DFT results

crystal & space group & case & method & remark & result \\
\hline
ZrW2AlC2 & P63/mmc & - & TM & doubtful: the average over energy may be far from the value at the Fermi level itself, and can even change the other way & average DOS within approximately ±0.4 eV of the Fermi level 0.444 states/eV per atom \\
AgAlS2 (silver thioaluminate) & Amm2 & - & SOGGA & - & average DOS within approximately ±0.4 eV of the Fermi level 0.115 states/eV per atom \\
C8H7Cl4N2O2 & P21/m & at a pressure of 3 GPa & r2SCAN+rVV10 & - & average DOS within approximately ±0.4 eV of the Fermi level 0.038 states/eV per atom \\
RhSn4 & P3121 & at a pressure of 1 GPa & r2SCAN+D3(BJ)-ATM & - & average DOS within approximately ±0.4 eV of the Fermi level 0.282 states/eV per atom \\
CaCo3CuB & P6/mmm & (0001) biaxial strain, ε = +1.5% & DFT-LDA & - & average DOS within approximately ±0.4 eV of the Fermi level 1.148 states/eV per atom; degree of spin polarisation around E_F -56.76 %; largest atomic spin magnetic moment 0.814 μB \\
MnCo4Te6 & R-3 & (0001) biaxial strain, ε = -3% & HSE06 hybrid DFT & not the ground state & average DOS within approximately ±0.4 eV of the Fermi level 0.286 states/eV per atom; degree of spin polarisation around E_F 59.25 %; largest atomic spin magnetic moment 4.287 μB \\
SrLa3Mg4 & I41/amd & - & vdW-DF-cx & - & average DOS within approximately ±0.4 eV of the Fermi level 1.032 states/eV per atom \\
Sc2Hf2Pd9Pt3 & C2/m & - & DFT (PBEsol) & - & average DOS within approximately ±0.4 eV of the Fermi level 0.484 states/eV per atom; configurational energy (I4/mmm ordering taken as zero) 0.198 meV atom⁻¹ \\
WHf3S4Se4 & R3m & - & AM05 & - & average DOS within approximately ±0.4 eV of the Fermi level 0.380 states/eV per atom \\
Rh5PtAl6 & Cmmm & - & MS0 & - & average DOS within approximately ±0.4 eV of the Fermi level 0.286 states/eV per atom \\
ZrMo3S7Te & P3m1 & - & rev-vdW-DF2 & - & average DOS within approximately ±0.4 eV of the Fermi level 0.187 states/eV per atom \\
Cu4Al & P213 & -1% biaxial strain in the (110) plane & DFT (PBEsol) & doubtful & average DOS within approximately ±0.4 eV of the Fermi level 0.305 states/eV per atom \\